rMS-RPBEl predicts that monoclinic TaPt₃Se₈ (C2/m) (-0.8% uniaxial strain parallel to [001]) has a density of electronic states g(E) within roughly 0.4 eV on either side of the Fermi level of 0.267 states/eV per atom. LDA gives tetragonal CrAu₂ (I4/mmm) a density of electronic states g(E) within roughly 0.4 eV on either side of the Fermi level of 0.739 states/eV per atom, a maximum spin magnetic moment on a single atom of 3.252 Bohr magnetons, a magnetocrystalline anisotropy energy (MAE, easy axis positive) of -0.019 meV atom⁻¹, a uniaxial magnetocrystalline anisotropy constant K_u (positive for easy axis) of -0.192 MJ/m³ and an orbital moment of the most magnetic element of -0.045 Bohr magnetons.